DFT results

monoclinic ScSiO$_2$N (C2/m) by r2SCAN → ΔE$_f$ -2.71 eV per atom
orthorhombic HfTi$_2$Nb$_3$ (Cmmm) by PBEsol → ΔE$_f$ 0.05 eV per atom